When cubic AgCuInSc [F-43m, #216] (+1% biaxial strain in the (001) plane) is calculated with PET-OMat-S (machine-learned potential), the lowest zone-center optical phonon frequency (negative if imaginary) is 97.57 cm⁻¹.
When Mg2Ga3AlO8 [R3m] is calculated with PBEsol, the elastic tensor component C13 is 102.0 GPa, the elastic tensor component C33 is 316.3 GPa, the elastic tensor component C44 is 73.32 GPa, the VRH Poisson's ratio is 0.296, the vL (polycrystal) is 7.781 km s⁻¹ and the aggregate shear-wave velocity VS is 4.188 km s⁻¹.
We ran r2SCAN+rVV10 on orthorhombic MoRu [Pmmn, #59] and found that its atomic volume is 14.6 Å³ per atom.
We ran BLYP on tetragonal HfInN2 [P4/mmm, #123] (remark: doubtful: it includes the strain energy of another functional's geometry) and found that its ΔE_mix vs. Fm-3m HfN and Fm-3m InN is 154.6 meV atom⁻¹.
When cubic MgO [Fm-3m, #225] (+3.6% biaxial strain in the (110) plane) is calculated with PBEsol, the calculated energy gap is 3.93 eV. Experiment gives unstrained MgO (Fm-3m) a band gap of 7.7 eV (approximate).
We ran MS2 on rhombohedral Co4Sb4Se3Te [R3, #146] (remark: doubtful: it includes the strain energy of another functional's geometry) and found that its heat of formation is -0.40 eV/atom.
When tetragonal AlB4N5 [I-4, #82] (+4.5% biaxial strain in the (001) plane) is calculated with PET-MAD-S 1.6 (machine-learned potential), the strain energy Es is 51.45 meV atom⁻¹ and the half-trace of the in-plane stress tensor (compression negative) is 25.43 GPa.
When SrAuSi3 [I4mm] is calculated with PBEsol, the resistivity ρ at 300 K is 20.0 μΩ-cm.
We ran HSE06 on hexagonal InNZr2 [P63/mmc, #194] (-1.5% biaxial strain in the (0001) plane) (remark: without LO-TO splitting) and found that its highest Γ-point phonon frequency is 546 cm⁻¹.
When orthorhombic Mo4PtRh3 [Cmm2, #35] is calculated with HSE06, the atomic volume is 14.4 Å³ per atom.
When LiRh2In [Fm-3m] is calculated with TM, the electronic DOS in a window of about ±0.2 eV centered on the Fermi energy is 0.727 states/eV per atom and the average electron speed at the Fermi level is 5.076 10⁵ m/s.
We ran PET-OMAD-S (machine-learned potential) on rhombohedral Cl6Li2RbY [R-3, #148] and found that its elastic tensor component C44 is 5.46 GPa, its VRH Poisson's ratio is 0.282, its vL (polycrystal) is 3.344 km s⁻¹, its aggregate shear-wave velocity VS is 1.842 km s⁻¹ and its Debye temperature ΘD from the average sound velocity is 200.4 K.